Compound, Space group, System, Functional, Remark, Result
Ga2AlAs3, "P31m, trigonal", "(10-10) surface plane, film thickness 6.0 Å", PET-MAD-S 1.6 (machine-learned potential), -, surface energy 0.73 J/m2
ScInBiO2, "I4mm, tetragonal", -, DFT-HSE06, -, volume 18.3 Å³/atom
La2MoO6, "I41/acd, tetragonal", "Ru substitutional on Mo, site fraction 1/4", WC, doubtful: it includes the strain energy of another functional's geometry, substitution energy 5.58 eV
ScAg5O9, "P1, triclinic", small pair separation, DFT-HSE06, -, calculated widest gap near the Fermi level 1.763 eV; calculated gap between filled and empty levels 1.763 eV; interaction energy of the pair (negative for attraction) -0.200 eV